Simulation summary

Compound	Symmetry	Functional	Result
FeNiRh	I4mm, tetragonal	DFT (r2SCAN)	electric field gradient Vzz at Rh 3.42 ×10²¹ V/m²; quadrupole asymmetry parameter for rhodium 0.00
FeNi₂Zn	Cmmm, orthorhombic	DFT (r2SCAN)	electric field gradient Vzz at Zn 1.98 ×10²¹ V/m²; quadrupole asymmetry parameter for zinc 0.07; abs(CQ) for Zn 5.86 MHz; highest NQR transition frequency for Zn 1.75 MHz
VWB2	Pmc21	DFT (r2SCAN)	electric field gradient Vzz at V 0.39 ×10²¹ V/m²; quadrupole asymmetry parameter for vanadium 0.16; abs(CQ) for V 0.484 MHz; highest NQR transition frequency for V 0.103 MHz; electric field gradient Vzz at W 5.27 ×10²¹ V/m²; quadrupole asymmetry parameter for tungsten 0.71
TiCrMn	Imma, orthorhombic	DFT (r2SCAN)	electric field gradient Vzz at Ti -0.26 ×10²¹ V/m²; quadrupole asymmetry parameter for titanium 0.31; abs(CQ) for Ti 1.55 MHz; highest NQR transition frequency for Ti 0.329 MHz; electric field gradient Vzz at Cr -1.54 ×10²¹ V/m²; quadrupole asymmetry parameter for chromium 0.44
Zr₃Pd₂ZnAl₃	P6̄2m, hexagonal	DFT (r2SCAN)	electric field gradient Vzz at Al -2.02 ×10²¹ V/m²; quadrupole asymmetry parameter for aluminum 0.76; abs(CQ) for Al 7.15 MHz; highest NQR transition frequency for Al 1.97 MHz
K₃Pb₂NpTe₆	C2/m, monoclinic	r²SCAN+rVV10	electric field gradient Vzz at Pb -2.27 ×10²¹ V/m²; quadrupole asymmetry parameter for lead 0.09
YSc₃Mg₃	P6₃/m, hexagonal	DFT (r2SCAN)	electric field gradient Vzz at Y 1.67 ×10²¹ V/m²; quadrupole asymmetry parameter for yttrium 0.00; electric field gradient Vzz at Sc -0.88 ×10²¹ V/m²; quadrupole asymmetry parameter for scandium 0.76; abs(CQ) for Sc 4.66 MHz; highest NQR transition frequency for Sc 0.936 MHz
YAg₂F₆	C2/m, monoclinic	DFT (r2SCAN)	electric field gradient Vzz at Ag -8.59 ×10²¹ V/m²; quadrupole asymmetry parameter for silver 0.71; electric field gradient Vzz at Y -4.59 ×10²¹ V/m²; quadrupole asymmetry parameter for yttrium 0.05
InSn₅	Cmmm, orthorhombic	DFT (r2SCAN)	electric field gradient Vzz at In 3.27 ×10²¹ V/m²; quadrupole asymmetry parameter for indium 0.45; abs(CQ) for In 61.0 MHz; highest NQR transition frequency for In 10.0 MHz
BaZnFeF7	P21/c	r²SCAN+U	electric field gradient Vzz at Ba -5.08 ×10²¹ V/m²; quadrupole asymmetry parameter for barium 0.81; abs(CQ) for Ba 29.0 MHz; highest NQR transition frequency for Ba 16.0 MHz; electric field gradient Vzz at Zn -4.31 ×10²¹ V/m²; quadrupole asymmetry parameter for zinc 0.11
Ag₂Cr₂PS₆	C2/m, monoclinic	DFT (r2SCAN)	electric field gradient Vzz at P -1.08 ×10²¹ V/m²; quadrupole asymmetry parameter for phosphorus 0.20
Y₂ScPt₇P₃	I4̄m2, tetragonal	DFT (r2SCAN)	electric field gradient Vzz at Y 1.07 ×10²¹ V/m²; quadrupole asymmetry parameter for yttrium 0.82; electric field gradient Vzz at Sc 0.04 ×10²¹ V/m²
RbGeTe₃	P1̄, triclinic	r²SCAN+rVV10	electric field gradient Vzz at Rb 2.08 ×10²¹ V/m²; quadrupole asymmetry parameter for rubidium 0.39; abs(CQ) for Rb 6.71 MHz; highest NQR transition frequency for Rb 3.44 MHz; electric field gradient Vzz at Ge -5.46 ×10²¹ V/m²; quadrupole asymmetry parameter for germanium 0.65
CsCeZn2Br8	R-3	r²SCAN+U	electric field gradient Vzz at Cs 3.36 ×10²¹ V/m²; quadrupole asymmetry parameter for cesium 0.00; abs(CQ) for Cs 0.278 MHz; highest NQR transition frequency for Cs 0.060 MHz; electric field gradient Vzz at Zn -4.28 ×10²¹ V/m²; quadrupole asymmetry parameter for zinc 0.00
Ti₂Cu	Cmcm, orthorhombic	DFT (r2SCAN)	electric field gradient Vzz at Cu 1.01 ×10²¹ V/m²; quadrupole asymmetry parameter for copper 0.83; abs(CQ) for Cu 5.37 MHz; highest NQR transition frequency for Cu 2.98 MHz
SrCuSb₂	P4/nmm, tetragonal	r²SCAN+rVV10	electric field gradient Vzz at Sr 0.25 ×10²¹ V/m²; quadrupole asymmetry parameter for strontium 0.00; abs(CQ) for Sr 1.82 MHz; highest NQR transition frequency for Sr 0.303 MHz; electric field gradient Vzz at Cu -0.06 ×10²¹ V/m²; quadrupole asymmetry parameter for copper 0.00